Calculated properties

With TASK, we obtain for nitrogen vacancy (V_N) in the vicinity of the Si₃N₄/GaN(1-100) interface (interface 2, depth 5.2 Å into a-Si₃N₄, 3 silicon neighbors) (remark: one site in one model; a metastable level in HSE06; its rebonding leaves an atom further out short of a bond; the same calculation in HSE06 missed its lab check) an ε(+3/+2) − E_VBM, GaN of 2.47 eV and an ε(+2/+1) − E_VBM, GaN of 1.93 eV.

Calculations on V_O near the SiO₂/GaN interface on the polar faces of GaN (2.5 Å inside the a-SiO₂ layer, measured from interface 1 with the Ga-face (0001) of GaN) with TASK (remark: one site in one model; the defect moves or rebonds away from this site; the same calculation in HSE06 missed its lab check) yield an ε(+2/0) − E_VBM, GaN of 1.27 eV.

With DFT (r2SCAN), we obtain for interstitial O near the interface of Al2O3 on GaN(0001) (2.2 Å into the GaN from interface 1, the Ga face, (0001), of GaN against Al2O3, bonded to 4 Ga at charge +2, bonded to 3 Ga at charge -2) (remark: one site in one model; a metastable level in HSE06; not converged with the cell's size; the same calculation in HSE06 missed its lab check) an ε(-1/-2) − E_VBM, GaN of 1.41 eV.

With hybrid DFT (HSE06), we obtain for interstitial O near the interface of HfO2 on GaN(0001) (0.5 Å into the GaN from interface 1, the Ga face, (0001), of GaN against HfO2, bonded to 4 Ga at charge +1, bonded to 1 Ga + 1 Hf + 1 N at charge 0) (remark: one site in one model; includes a wider rearrangement of the stack; the defect moves or rebonds away from this site; its depth differs with its charge; this method missed its lab check) an ε(+1/0) − E_VBM, GaN of 1.42 eV, a thermodynamic transition level (+1/0), energy below the conduction band edge of GaN of 1.79 eV, a (+1/0) charge transition level above the VBM of amorphous HfO₂ of 2.47 eV and an energy from the +1/0 transition level up to the amorphous HfO₂ CBM of 3.08 eV.